First-principles data

formula, symmetry, case, method, remark, result
Hf1 N6 Ti4 Zr1, C2, -, DFT (PBEsol), -, density of electronic states g(E) within roughly 0.4 eV on either side of the Fermi level 0.407 states/eV per atom; excess enthalpy over a mechanical mixture of C2/c HfTi2N3 and C2/c ZrTi2N3 -0.087 meV per atom
CoNiSi4, R-3m, "Cu substituting for Si (10-fold site), 1 in 16", DFT (PBE), -, density of electronic states g(E) within roughly 0.4 eV on either side of the Fermi level 0.313 states/eV per atom
Co2NiRuSi8, Fmmm, "neutral Ru interstitial, 24-atom cell", TPSS, -, density of electronic states g(E) within roughly 0.4 eV on either side of the Fermi level 0.335 states/eV per atom
C4 Cr3 V1, Pmmm, "Mn replacing Cr (Mn_{Cr}) (site 1 of 2), 1 in every 12 substituted", DFT (PBE), "doubtful: the cells may differ in a second way, such as a distortion that only some of them made, so their differences needn't come from the stated change", density of electronic states g(E) within roughly 0.4 eV on either side of the Fermi level 0.748 states/eV per atom; spin polarisation near the Fermi level 29.90 %; total spin magnetic moment of the cell 14.96 μB; largest atomic spin magnetic moment 2.384 μB
ordered Si1.5Ge0.5C, Imm2, "N replacing C (N_{C}), x_N = 25%", DFT (PBE), -, density of electronic states g(E) within roughly 0.4 eV on either side of the Fermi level 0.157 states/eV per atom
Mo1 S4 Zr1, P-6m2, "As replacing S (As_{S}) (next to 3 Zr), 1 in every 16 substituted", DFT-LDA, -, density of electronic states g(E) within roughly 0.4 eV on either side of the Fermi level 0.309 states/eV per atom
CaF2-type CoSi2, -, "neutral antisite Si on the Co sublattice (Si_{Co}), 24-atom supercell", TPSS, -, density of electronic states g(E) within roughly 0.4 eV on either side of the Fermi level 0.246 states/eV per atom
Si2 Zr1, Cmcm, -, DFT (r2SCAN), -, density of electronic states g(E) within roughly 0.4 eV on either side of the Fermi level 0.227 states/eV per atom